{"compound": "hexagonal close-packed Sn(0001) surface", "system": "5.3 Å slab", "method": "MS0", "surface energy σ [J/m2]": 0.31, "observed": "Sn (I41/amd): mean surface energy 0.685 J/m² (solid-vapour, at the melting point)"}
{"compound": "Ga3 Pd1 Sr2(11-20) surface", "space_group": "P-6m2, hexagonal", "system": "4.3 Å slab", "method": "DFT-HSE06", "remark": "doubtful: it includes the strain energy of another functional's geometry", "surface energy σ [J/m2]": 0.80}